DFT results

r2SCAN predicts that a Ga atom (bonded to 4 O and 1 H; to 4 O without the defect; 1.87 Å from the defect) at interstitial H (charge -1; as H on metal; nearest metals Zn at 1.6 Å, Ga at 1.9 Å, Ga at 2.9 Å, Ga at 2.9 Å and Ga at 3.0 Å) in amorphous Ga-Zn oxide (Ga:Zn = 2:1) (remark: such values missed their lab check; a learned potential made the glass; usually not the lowest form at this charge) has a quadrupole coupling C_Q of ⁷¹Ga of 12.9 MHz and a field-gradient asymmetry η of 0.72.

optB88-vdW//rev-vdW-DF2 predicts that Ru(Me-amd)2(CO)2 adsorbed on Ru(0001) precovered with 13.2 Al per nm² (1.59 nm² cell, Me-amd: N,N'-dimethylacetamidinate) (remark: the same calculation in rev-vdW-DF2 missed its lab check on clean surfaces; the search may have missed a lower arrangement of the layer) has an adsorption energy (negative if bound) of -2.03 eV.

HSE06 predicts that Ge on Y's site next to N on O's site in cubic Y2O3 in Ia-3 (charge -1, spin 1/2, on the Y site with 6 O at a mean 2.28 Å, about C1 symmetry, nucleus: O with 3 Y at 2.13 to 2.22 Å, 2.98 Å from the atom with the most spin) (remark: this charge is never the stable one) has a net p spin on the atom (in its PAW sphere) of 0.037 electrons.

HSE06-D3(BJ)//r2SCAN+rVV10 with a ωB97M-V cluster correction gives the reaction O-AlMeCl* + H2O2 → O-AlCl(OOH)* + CH4 (co-reactant's ligand exchange; following O-H* + AlMe2Cl → O-AlMeCl* + CH4; the grafted Al is bonded to one O and one OH of the surface) on α-cristobalite SiO$_2$(101) with a single-silanol density of 4.9 nm⁻² (1.63 nm² cell) (remark: r2SCAN+rVV10 missed its lab check on barriers) an activation barrier (from the adsorbed state) of 1.23 eV, a transition-state energy (relative to the separated reactants) of 0.42 eV and a reverse barrier (from the adsorbed products) of 2.07 eV.

HSE06 gives the Ag$_\text{Al}$ defect in monoclinic ordered Sc$_{0.125}$Al$_{0.875}$N in Cm, monoclinic (an ordered alloy, on the 2a site with 4 N neighbours at a mean 1.91 Å) (remark: less sure for a partly filled d or f shell; the host's gap may be too narrow) a transition level above valence band (+1/0) of 0.78 eV, a transition level below conduction band (+1/0) of 4.56 eV, a transition level above valence band (0/-1) of 1.53 eV, a transition level below conduction band (0/-1) of 3.82 eV, a transition level above valence band (-1/-2) of 2.25 eV and a transition level below conduction band (-1/-2) of 3.10 eV.

TASK on r2SCAN geometries predicts that GaSb (space group F-43m) doped with Zn to 1.1×10²¹ cm⁻³ (6.25% substitution of Ga) (periodic array of neutral dopants, at the undoped r2SCAN+rVV10 lattice, no spin-orbit coupling) (remark: the same calculation in HSE06 missed its lab check) has a rise of the absorption edge (undoped host with as many holes in rigid bands) of 0.732 eV, an optical effective mass (undoped host with as many holes in rigid bands) of 0.334 m_e and a unscreened plasma energy (undoped host with as many holes in rigid bands) of 2.13 eV.

HSE06 gives Mg on Hf's site in a stack of amorphous HfO2 and amorphous SiO2 between TiN(001) electrodes with 1.7 more O per nm² (2.5 Å from the electrode's outer plane at interface 1 (with the amorphous HfO2), at a site bonded to 1 N + 6 O, 8.6×10¹³ per cm²) (remark: one site in one model) a number of Bader electrons that the electrode gains from the defect of -0.90 and a Bader charge of the Mg atom of 1.75 e.

HSE06 on r2SCAN+rVV10 geometries gives Pca2₁ ZrO$_2$ with 6.25% Sc on cation sites and 3.12% Cl on anion sites (stress-free, one quasi-random Zr30Sc2O62Cl2 cell) (remark: not checked against measurements) a calculated band gap (counting any defect levels) of 5.38 eV.

ωB97X-D3(BJ) gives the SiF$_3$I···AlFI$_2$ product complex formed by gas-phase ligand exchange between SiF$_4$ and AlI$_3$ (singlet) a Al-F distance (bond that the reaction forms) of 1.66 Å and a Al-F Mayer bond order (bond that the reaction forms) of 1.05.

PBE0-D3(BJ)//ωB97X-D3(BJ) gives the vapor-phase conversion of Ta(CH$_3$)$_3$Cl$_2$ and SiCl$_3$ into Ta(CH$_3$)$_3$Cl and SiCl$_4$ by an abstraction mechanism (remark: the same calculation in ωB97M-V missed its lab check on transition metals' reaction enthalpies; strong spin-orbit coupling is left out) a reaction enthalpy at 298 K of -26.3 kJ/mol.

rev-vdW-DF2 on r2SCAN+rVV10 geometries predicts that the reaction Se-Se + CH3OH → Se-OCH3 + H-Se of one molecule with one Se-Se bond in GeSe$_2$ in non-crystalline form (at one 2.35 Å bond picked as typical, with the attacked Se bonded to 1 Se and 1 Ge, and the leaving Se to 1 Se and 1 Ge at an angle of 97° to the bond) (remark: not checked against measurements; a learned potential made the glass; includes a lasting rearrangement of the glass) has an energy of the molecule beside the bond before it reacts (relative to the free gas and the empty glass) of -0.44 eV.

r2SCAN molecular dynamics gives the recoil ejection of Cu from the surface of pristine Cu(110) after an uptake of 8.4 Cl atoms nm⁻² (kick along the outward normal to the Cu atom, which has 7 Cu-Cu and 2 Cu-Cl bonds to the surface and lies 1.82 Å below the highest atom, 0.72 nm² cell at 0 K, one trajectory after a recoil of 6.24 eV) a gain in potential energy (at 13.57 fs) of 0.69 eV, a gain in potential energy (at 24.92 fs) of 1.10 eV, a gain in potential energy (at 39.51 fs) of 1.14 eV, a gain in potential energy (at 52.2 fs) of 1.81 eV, a gain in potential energy (at 68.5 fs) of 2.54 eV and a gain in potential energy (at 86.95 fs) of 2.76 eV.

HISS predicts that v$_\text{Ga}$-H$_\text{i}$ in monoclinic gallium sesquioxide (on the Ga site with 4 O neighbours at a mean 1.84 Å, net spin 1 μB at charge +1 and 2 μB at charge 0, in a metastable form at charge +1) (remark: may be a broken-symmetry spin state; one charge is never the lowest (negative U); the spin is unsure; the host also self-traps holes; such barriers missed their lab check, and real ones can be far lower) has a Marcus capture barrier (hole capture at charge 0) of 0.00 eV.

rev-vdW-DF2 predicts that SiH$_2$I/Si-terminated NbSi$_2$(10$\bar{1}$2) with an I precoverage of 5.2 nm⁻² (1.53 nm² cell) (remark: this method missed its lab check on clean surfaces; the surface itself rearranges; an adsorbed state may be short-lived) has a formation energy (against SiH4(g), HI(g) and H2(g)) of -1.40 eV.

LAK ΔSCF on r2SCAN geometries predicts that an O atom (of a hydroxyl; neighbours Zn at 1.97 Å (which has 4 O), Zn at 2.10 Å (3 O), Zn at 2.12 Å (4 O); H at 0.973 Å; 0.97 Å from the defect) at interstitial H (charge -1; as a hydroxyl; nearest metals Zn at 2.6 Å, Zn at 2.7 Å, Zn at 2.9 Å, Ga at 3.0 Å and In at 3.2 Å) in amorphous In-Ga-Zn oxide (In:Ga:Zn = 1:3:6) (remark: a learned potential made the glass; it may ionize in a larger cell; metals trap two of the electrons, and in HSE06 such forms are almost never as stable as charge +1; without the cell's charged background, about 0.2 eV higher per unit of positive charge) has a core-level O 1s binding-energy shift (relative to its element's mean in the defect-free film) of 0.72 eV.

HSEsol predicts that Lu$_\text{Hf}$-Nb$_\text{Hf}$ in m-hafnium(IV) oxide (in its lowest form at each charge) (remark: not checked against measurements) has a relaxation volume (charge -1, Fermi level at the valence band top) of 4.9 Å³ and a relaxation volume (charge -1, Fermi level at the conduction band bottom) of 3.0 Å³.